Simulation summary

At the r2SCAN+rVV10 level, a slab model of the tetragonal Hf<sub>0.5</sub>Zr<sub>0.5</sub>O<sub>2</sub> (110) surface (P42/nmc, free-standing, 2 cation layers) (indexing cell: 3.6 × 3.6 × 5.2 Å, cation order: alternating Hf/Zr planes, H<sub>2</sub>O coverage: 2 per 26 Å² cell on each face) (remark: not checked against measurements) shows a surface stress f along the 5.06 Å cell axis (f > 0 for tension) of -0.67 N/m, a tension-positive surface stress at right angles to the cell's 5.06 Å side of -0.76 N/m and a magnitude of the surface shear stress along the 5.06 Å cell edge of 0.03 N/m.